{"compound": "ZnInGaO4", "space_group": "R3m", "system": "La on In's site, ordered model, neutral, 1e20 defects/cm³", "method": "HSE06 (partly with r²SCAN force constants) + T-matrix and Boltzmann transport", "remark": "the same calculation in r2SCAN missed its lab check; the real, disordered material conducts heat much less well", "average inverse phonon lifetime due to defects at 1.5 THz [ns⁻¹]": 1.7, "average inverse phonon lifetime due to defects at 2 THz [ns⁻¹]": 37}